HSE gives a substitutional Cr impurity at the Ga site in ordered Ga0.75Al0.25P (P-43m) (atomically ordered alloy, each species in equilibrium with its pure elemental phase) (remark: a hybrid suits this metal reservoir poorly; not checked against measurements) a defect formation enthalpy with the Fermi energy at midgap of 1.44 eV, a most stable charge state with the Fermi level at midgap of -1 e, an energy of formation for net charge +1 with the electron chemical potential at the VBM of 1.20 eV, an energy of formation for net charge 0 with the electron chemical potential at the VBM of 1.62 eV, an energy of formation for net charge -1 with the electron chemical potential at the VBM of 2.59 eV and an energy of formation for net charge -2 with the electron chemical potential at the VBM of 4.64 eV.